Computed values

r2SCAN+rVV10 with HSE06 band edges run on Os(0001) on KBr(110) finished: Ec − EF at the interface = 2.40 eV
r2SCAN+rVV10 run on C2/m SrBi2O4(100) on P42/nmc ZrO2(001) finished: ideal work of separation (W_sep) = 0.591 J/m^2, shortest film–substrate distance = 2.06 Å, dipole-induced potential shift at the interface = -2.12 eV
a dielectric-dependent hybrid+SOC run on Ba0.5Sr0.5TiO3/Ba0.5Ca0.5TiO3 on Ba0.5Ca0.5TiO3(001) (remark: this method failed a lab check: barrier for electrons) finished: conduction band lineup (Ba0.5Ca0.5TiO3 measured from Ba0.5Sr0.5TiO3) = 0.0194 eV
r2SCAN+rVV10 run on zircon-type TaBO4(110)/trigonal SrSb2O6(11-20) stack finished: ideal work of separation (W_sep) = 1.75 J/m^2, shortest film–substrate distance = 1.90 Å, dipole-induced potential shift at the interface = 1.05 eV
r2SCAN+rVV10 with HSE06 band edges run on cubic TiRu(110)/tetragonal Si3Ge(112) [diamond structure (110)] (remark: this method failed a lab check: a barrier's change between two metals on one substrate) finished: Ec − EF at the interface = 0.402 eV, EF − Ev at the interface = 0.423 eV
r2SCAN+rVV10 run on I-4 Ni3P(100) on I-42d CuPN2(101) (remark: this method failed a lab check: work of separation) finished: ideal work of separation (W_sep) = 2.94 J/m^2
r2SCAN+rVV10 with HSE06 band edges run on Pna21 BiInO3(110) on Fm-3m PbS(100) finished: valence band lineup (BiInO3 measured from PbS) = -2.21 eV, conduction band lineup (BiInO3 measured from PbS) = 1.19 eV
r2SCAN with HSE06 band edges run on Cr3Rh/a-SiO2 interface (remark: a learned potential made the glass; doubtful) finished: EF − Ev at the interface = 4.96 eV